Computed values

A C atom (in C5H5; bonded to H and 2 C, and to Si of the surface) of reacted MgCp2 (split into C5H5Mg (on O) and C5H5 (on Si)) on dehydrated amorphous SiO2 with strained, exposed Si sites and 1.4 free OH/nm² (areal coverage of 0.69 per square nanometer) was studied in PBEsol ΔSCF on r2SCAN+rVV10 geometries (remark: not checked against measurements; one small patch, and a learned potential made the glass; the surface is metastable, as it has a lower form; other products may be lower), where its carbon 1s core-electron binding energy shift (ΔCEBE) relative to the C site bonded to H, 2 C and Mg in a free magnesocene molecule equals 0.33 eV.
the decomposition of N2H4* to NH2NH* + H* over Mo(110) in the presence of coadsorbed cyclopentadienyl (Cp) at 2.3 nm⁻² (surface cell area 1.75 nm²) was studied in optB88-vdW//rev-vdW-DF2 (remark: the same calculation in rev-vdW-DF2 missed its lab check on clean surfaces' barriers; the barrier may be too high, as the path starts above the reactants' lowest state; the clean surface's cell may differ in width), where its coverage-induced shift of the transition-state energy from its clean-surface value, both relative to the gas phase equals 0.44 eV.
Within r2SCAN with semicore states, an O atom (bonded to 1 In and 2 Ga at 1.86 to 2.24 Å) in low-density a-InGaZnO4 model with ρ = 5.24 g·cm⁻³ (no defects, quench #2) (remark: such values missed their lab check; a learned potential made the glass) is found to have a ¹⁷O quadrupole coupling C_Q (eQV_zz/h) of 4.04 MHz.
Within HSE06, Te_{O} in baddeleyite-type hafnia (at the O site with 4 Hf neighbors (average distance 2.20 Å), spin moment 0 μB in the +4 charge state and 1 μB in the +3 charge state) (remark: it has rearranged away from the named sites; one charge is never the lowest (negative U); an unsure charge correction; such values missed their lab check) is found to have an emission linewidth at 0 K for electron capture by the +4 charge state of 0.52 eV.
Within r2SCAN on HSE06 geometries, Ga on Al's site in alpha-Al2O3 (R-3c) (charge -1, spin 1/2, about C3 symmetry, nucleus: Ga with 6 O at 2.00 to 2.26 Å, part of the defect and with the most spin) (remark: this charge is never the stable one; the isotropic part lacks core polarization; in a test radical the isotropic part was over 25% off the all-electron value) is found to have an isotropic hf interaction constant a of ⁶⁹Ga of 8891 MHz and a b(⁶⁹Ga) (axial hf term, A∥ = a + 2b) of 5.10 MHz.
substitutional point defect Ti_N in an unsupported h-BN monolayer was studied in r2SCAN+rVV10 (remark: the same atoms are lower as another defect; the conduction band edge is a weakly bound state; such values missed their lab check), where its (2+/+) double donor level below the conduction band equals 6.33 eV, its (+/0) donor level below the conduction band equals 3.87 eV and its (0/−) acceptor level below the conduction band equals 1.39 eV.
An O atom (bonded to 3 In and 1 Zn; 3.44 Å from the defect) at an O vacancy holding one H (charge -1; as H on metal; the missing O was bonded to 3 In and 1 Zn; nearest metals In at 1.7 Å, Zn at 2.0 Å, Zn at 2.2 Å, Zn at 2.7 Å and Zn at 3.0 Å) in amorphous ternary oxide containing indium and zinc in a mole ratio of 1 to 3 was studied in LAK on r2SCAN geometries (remark: such values missed their lab check; a learned potential made the glass; it may ionize in a larger cell; metals trap two of the electrons, and in HSE06 such forms are almost never as stable as charge +1), where its ¹⁷O quadrupole coupling C_Q (eQV_zz/h) equals -1.79 MHz.
Within RPBE//rev-vdW-DF2, the reaction RuCl2(CO)2* → RuCl(CO)2* + Cl* on Ru(0001) (remark: this method puts whole depositions too far uphill) is found to have a ΔE_rxn (species adsorbed separately) of -0.10 eV.
vacant O site in amorphous In–Ga oxide (In:Ga = 2:1) (structure 4, 180 atoms per cell) was studied in r2SCAN (remark: a learned potential made the glass; not checked against measurements), where its mean ΔE over all O sites (local relaxation only, reference: most stable form found), charge +2 equals 1.67 eV and its std. dev. of the energy over all O sites, charge +2, locally relaxed structures equals 0.63 eV.
gaseous MoBr(CO) (name: bromo(carbonyl)molybdenum) was studied in ωB97M-V//ωB97X-D3(BJ), where its Mo 4d contribution to the hole orbital after ionisation without geometry relaxation equals 52 %, its Mo 5s contribution to the hole orbital after ionisation without geometry relaxation equals 38 %, its Br 4p contribution to the hole orbital after ionisation without geometry relaxation equals 5 % and its r.m.s. radius of the orbital that loses an electron on vertical ionisation equals 1.6 angstrom.
aqueous-phase [Sc(HO2)2(H2O)4]+ (distorted dodecahedral, singlet, ligand bound by 2 O and 2 OH, protonated at coordinated O ×2; ligand, in any protonation state: peroxide) was studied in ωB97M-V/SMD//B3LYP-D4 with no outer waters, where its ε_HOMO equals -9.979 eV, its E(LUMO) (may correspond to a diffuse state) equals 0.439 eV, its continuum solvation energy equals -478.0 kJ/mol and its dipole moment in the center-of-mass frame equals 20.87 D.
The etch step (*Si)3Si(OH) + HF(g) → (*Si)2SiF(OH) + *SiH (HF breaking the Si-Si back bond) on H-covered Si(111) with one adatom bound to each topmost Si (1.15 nm² surface cell) was studied in r2SCAN+rVV10 (remark: not checked against measurements), where its reactant adsorption energy (negative if bound) equals -0.44 eV and its energy of the product state with respect to the non-interacting reactants equals -0.56 eV.